We ran vdW-DF2 on the (110) La2Rh2Ga surface in Cmce (10.1 Å film) (remark: doubtful: it includes the strain energy of another functional's geometry) and found that its surface energy is 1.06 J/m².
When ordered ScZrSe0.5S2.5 in Pm is calculated with SCAN (remark: doubtful: it includes the strain energy of another functional's geometry), the energy of mixing from ScZrSe3 and ScZrS3 in the P-6c2 structure is 2.902 meV/atom.
We ran PBEsol on ScIn3C2S2 in R-3m and found that its energy of formation is -0.03 eV per atom.
We ran rVV10 on Bi substituting for W (site 2 of 3) in TaW3Se6Te2 in Pmm2 (1 in 6) and found that its density of states within about 0.4 eV of the Fermi level is 0.428 states/eV per atom.
When a (110) film of IrCoCuAl (about 8 Å thick, with Ni for the outermost Al) is calculated with HSE06, the theoretical band gap is 0.00 eV.
When the point defect P_N (site 3 of 6) in ordered Sc0.5In0.375Al0.125N in Pmm2 (1 in 16) is calculated with r2SCAN, the lattice constant a is 3.240 Å, the lattice constant b is 6.509 Å, the lattice constant c is 9.109 Å, the mean distance from the doped site to its 6 nearest neighbours is 2.440 Å and the change in volume per atom is 4.409 %.
We ran r2SCAN+SOC on Cd substituting for Al in Ti2Al in I4/mmm (1 in 9) and found that its substitution energy is 0.91 eV.
When Y4MnRe5Ni2Si8 in I-42m is calculated with vdW-DF2, the net moment is 0.11 μB per atom.
We ran HSE06 on In5AlAs6 in P-1 and found that its density of states within about 0.4 eV of the Fermi level is 0.435 states/eV per atom.
When the (010) Nb3AsP2 surface in Fdd2 (3.6 Å film) is calculated with r2SCAN, the work function is 4.26 eV.
When the point defect H_i^× in ordered Hf2Sn0.5Ge0.5 in P4/mcc (24-atom cell) is calculated with HSE06, the density of states within about 0.4 eV of the Fermi level is 0.296 states/eV per atom.
We ran r2SCAN on the point defect V_S^× in PbCd2STe2 in P3m1 (24-atom cell) and found that its mean outward shift of the defect site's first shell of neighbours is -0.323 Å and its largest shift of a host atom is 0.862 Å.